Calculated properties

HSE06 predicts that a (110) slab of AuHfPt₂ (space group P4/mmm, No. 123) (9.7-Å-thick slab) has a workfunction of 4.79 eV.
PBEsol gives a (0001) slab of Ni₃W (space group P6₃/mmc, No. 194) (6.3-Å-thick slab) a workfunction of 5.16 eV.
r²SCAN gives a (110) slab of Nb₈Ni (space group I4/mmm, No. 139) (20.3-Å-thick slab) a workfunction of 4.67 eV.
r²SCAN predicts that a (110) slab of AgBaPdSr (space group F4̄3m, No. 216) (13.5-Å-thick slab) has a workfunction of 2.15 eV.